Task: estimate the r2SCAN+D3(BJ) result for CH4N2Se (P4/nmm, No. 129) (at 0.5 GPa).
Answer: hole mass (harmonic mean over directions) 1.664 m_e

Q: What does r2SCAN+rVV10 give for C16H8F6O6S2 (P-1, No. 2) (at 0.5 GPa) (remark: doubtful)?
A: The hole mass (harmonic mean over directions) is 3.119 m_e.

Q: What does DFT-r2SCAN give for ScIn2AlN4 (I4/mmm, No. 139) (remark: doubtful)?
A: The hole mass (harmonic mean over directions) is 0.575 m_e.

Q: What does DFT-PBEsol give for CdPb4S4Se (R3m, No. 160)?
A: The hole mass (harmonic mean over directions) is 0.193 m_e.

Task: estimate the DFT-r2SCAN result for tetragonal HfO2 (+1.6% uniaxial strain along [110], other dimensions held) (remark: doubtful).
Answer: hole mass (harmonic mean over directions) 1.504 m_e

Task: estimate the DFT-r2SCAN result for C10H8BrN3O2 (P2_1/m, No. 11) (-1% biaxial strain in the (001) plane) (remark: doubtful: the k-points may have missed a band edge, or a crossing of bands).
Answer: hole mass (harmonic mean over directions) 4.709 m_e

Q: What does DFT-r2SCAN give for Cs2PbHfSe4 (P2/m, No. 10)?
A: The hole mass (harmonic mean over directions) is 0.390 m_e, the shear modulus (Hill average) is 21.83 GPa, the Young's modulus (Hill average) is 54.75 GPa, the Poisson's ratio (Hill average) is 0.254 and the longitudinal speed of sound in a polycrystal is 3.266 km/s.

Q: What does revTPSS give for MgCd2HgS4 (I-42m, No. 121) (-0.8% uniaxial strain along [100])?
A: The hole mass (harmonic mean over directions) is 0.378 m_e and the median energy of the optical transitions is 5.667 eV.

Q: What does LAK give for Rb2SrSn2S4 (C2/m, No. 12)?
A: The hole mass (harmonic mean over directions) is 0.656 m_e.

Q: What does revTPSS give for Zn2Sc3AlO8 (R-3m, No. 166) (on the lattice of Zn2Ga3AlO8)?
A: The hole mass (harmonic mean over directions) is 0.971 m_e.

Task: estimate the DFT-PBEsol result for LaInHgTe3 (Cmcm).
Answer: hole mass (harmonic mean over directions) 0.284 m_e

Q: What does BLYP+D3 give for KRb2Ag3O6 (C2/m, No. 12) (remark: doubtful)?
A: The hole mass (harmonic mean over directions) is 1.659 m_e.

Task: estimate the DFT (LDA) result for LiCdPS4 (I-4, No. 82).
Answer: hole mass (harmonic mean over directions) 1.028 m_e

Task: estimate the r2SCAN+rVV10 result for Pb2SeBr2 (R-3m, No. 166) (-3.6% uniaxial strain along [1-100], other dimensions held).
Answer: hole mass (harmonic mean over directions) 0.440 m_e, energy relative to the unstrained cell 6.957 meV/atom and uniaxial stress, positive in tension -1.900 GPa

Q: What does GFN1-xTB (tight binding) give for W3Se5Te (Cm, No. 8) (remark: doubtful: it relaxed to a cell whose proportions differ from the given one's by over 8%)?
A: The hole mass (harmonic mean over directions) is 0.903 m_e.

Q: What does rev-vdW-DF2 give for SnPt2Se6 (C2/m) (+0.5% uniaxial strain along [010]) (remark: doubtful: the gap is so narrow that the bands may be inverted)?
A: The hole mass (harmonic mean over directions) is 0.341 m_e.

Q: What does vdW-DF2 give for In4AlP3SbAs (Cc, No. 9) (P1 order with 100% unlike pairs) (remark: doubtful: the gap is so narrow that the bands may be inverted)?
A: The hole mass (harmonic mean over directions) is 0.056 m_e.

Q: What does DFT-PBEsol give for Zn3HgCd6S2Te8 (P1)?
A: The hole mass (harmonic mean over directions) is 0.399 m_e.

Q: What does DFT (LDA) give for KAg3HfTe4 (P-43m, No. 215)?
A: The hole mass (harmonic mean over directions) is 0.492 m_e.

Task: estimate the WC result for Ga4N3F3 (Cm, No. 8) (remark: doubtful).
Answer: hole mass (harmonic mean over directions) 3.876 m_e

Task: estimate the DFT-PBEsol result for Cs2HgTe2 (C2/m, No. 12).
Answer: hole mass (harmonic mean over directions) 0.640 m_e

Task: estimate the SG4 result for ZnTe (P6422) (-1% biaxial strain in the (10-10) plane).
Answer: hole mass (harmonic mean over directions) 0.114 m_e, energy relative to the unstrained cell 1.775 meV/atom and mean in-plane stress, positive in tension -1.060 GPa
Experimentally, unstrained ZnTe (phase not stated) has a hole mass of 0.6 m_e (300 K, zincblende and wurtzite not distinguished).

Task: estimate the DFT-r2SCAN result for YBr3 (P6_3/m, No. 176) (remark: doubtful: it relaxed to a cell whose proportions differ from the given one's by over 8%).
Answer: hole mass (harmonic mean over directions) 2.054 m_e, elastic constant C11 3.98 GPa, elastic constant C12 6.71 GPa, elastic constant C13 11.50 GPa and elastic constant C33 82.56 GPa

Q: What does DFT-PBEsol give for LiAg2TaSe4 (I-4, No. 82) (-3% uniaxial strain along [100]) (remark: doubtful)?
A: The hole mass (harmonic mean over directions) is 1.292 m_e.